Calculated properties

At the MACE-MPA-0 (machine-learned potential) level, CdZnO2 [C2/m] shows a V/N of 11.8 Å³ per atom.

At the PET-OMAD-S (machine-learned potential) level, a neutral Te-on-Sc antisite (site 2 of 2) in Sc3AsTe2 [C2/c] (36-atom cell, from the pure elements) shows an energy of formation of 3.43 eV.

At the DFT-r2SCAN level, Ag₂Hg₆BiSbO₁₂ [R3̄, no. 148] (remark: doubtful: two programs disagree under PBEsol) shows a Poisson's ratio νH in the Hill approximation of 0.320, a transverse elastic wave velocity in the polycrystal of 1.556 km s⁻¹ and a Debye characteristic temperature from elastic data of 206.7 K.

At the PET-OMat-S (machine-learned potential) level, Er(Ba) in cubic BaSnO₃ [Pm3̄m, no. 221] (1 in 8) shows an energy of substitution of -0.77 eV.

At the DFT-PBEsol level, VNi₄Al [C2/m, no. 12] (remark: doubtful: it relaxed to a cell whose proportions differ from the given one's by over 8%) shows a Debye characteristic temperature from elastic data of 494.1 K.

According to DFT-r2SCAN, Bi(Zn) (site 3 of 3) in α-Zn₃P₂ [P4₂/nmc, no. 137] (1 in 24) has a lattice parameter a of 8.099 Å, a c lattice constant of 11.53 Å, a mean dopant-site bond length (CN = 3) of 2.723 Å and a ΔV/V (per-atom volumes) of 3.425 %.

According to DFT-PBEsol, the (11-20) surface of BaMgAgGa [R3m] (9.4 Å film) has an E_surf of 0.68 J/m².

At the DFT-PBEsol level, the (110) surface of ScTaRuFe [F4̄3m, no. 216] (4.4 Å film) shows an E_surf of 2.26 J/m².

At the optB88-vdW level, La₂Nb₂O₅S₂ [I4/mmm, no. 139] shows a DOS within ~0.4 eV of EF of 0.361 states/eV per atom.

At the PET-OMat-S (machine-learned potential) level, Ti₂CuAlPt [Amm2, no. 38] shows a G_VRH of 34.40 GPa, an isotropic Young's modulus in the Voigt–Reuss–Hill (VRH) scheme of 95.37 GPa, a max. Γ phonon freq. (computed cell) of 335.1 cm-1, a Poisson's ratio νH in the Hill approximation of 0.386, an aggregate compressional wave velocity VP of 4.679 km s⁻¹ and a transverse elastic wave velocity in the polycrystal of 2.015 km s⁻¹.

At the DFT-r2SCAN level, Si(V) in L12 VRh₃ (1 in 8) shows a DOS within ~0.4 eV of EF of 0.658 states/eV per atom.

According to DFT-r2SCAN, V(Si)× (site 7 of 8) in SnGeSi₄ [P3m1, no. 156] (36-atom cell) has an avg. 1NN radial relaxation around the defect (+ outward, − inward) of -0.569 Å and a displacement d_max of the most displaced host atom of 2.093 Å.

At the DFT-r2SCAN level, Hᵢ× in Ti₃Cu₂Al [P4/mmm, no. 123] (24-atom cell) shows a displacement d_max of the most displaced host atom of 0.074 Å.

According to DFT-r2SCAN, Al(Ru)× (next to 8 Al) in TiRu₃Al₂ [P4/mmm, no. 123] (24-atom cell) has an avg. 1NN radial relaxation around the defect (+ outward, − inward) of 0.118 Å and a displacement d_max of the most displaced host atom of 0.145 Å.

At the HSEsol level, the (010) surface of MgZnSe₂ [Pmc2₁, no. 26] (21.3 Å film) (remark: doubtful: it includes the strain energy of another functional's geometry) shows an E_surf of 0.48 J/m².

According to DFT-HSE06, V(As)× (site 3 of 8) in In₅Al₃As₈ [Cm, no. 8] (32-atom cell) has a computed largest gap near EF of 0.321 eV and a computed occupied-unoccupied gap of 0.000 eV.